Simulation summary

We ran DFT (r2SCAN) on CoAlCu in I4mm and found that its B$_{0}$ is 177 GPa. When LaSc$_{2}$In in P4/mmm is calculated with MACE-MPA-0 (machine-learned potential), the B$_{0}$ is 43 GPa. We ran SevenNet-l3i5 (machine-learned potential) on SrMgZnSi2 in I-4m2 and found that its B$_{0}$ is 51 GPa. When Zr$_{6}$Al$_{2}$GaN$_{3}$ in C2/m is calculated with DFT-PBEsol, the B$_{0}$ is 148 GPa. When K$_{2}$SrCdNiS$_{4}$ in Cm is calculated with MACE-MPA-0 (machine-learned potential), the B$_{0}$ is 19 GPa. We ran DFT (r2SCAN) on BeHg$_{2}$Se$_{2}$Te in Imm2 and found that its B$_{0}$ is 53 GPa. When ZnPdNiIn in F-43m is calculated with DFT-PBEsol, the B$_{0}$ is 150 GPa. We ran Stillinger-Weber (force field) on Cd3HgS2Se2 in R3m and found that its B$_{0}$ is 59 GPa.